Calculated properties

## Cl-terminated Si(100)-(2×1) (one Cl per dimer atom), one impact of a neutral 50 eV Ar atom, incident at 55° from the normal, on a line that passes 1.76 Å from Cl 1.9 Å above the top and 0.50 Å from Cl 1.9 Å above the top, slab at 0 K
r²SCAN results
remark: not checked against measurements; one trajectory, not a mean
residual energy change ΔE (relaxed slab and departed species at rest minus unperturbed slab and free projectile): 4.97 eV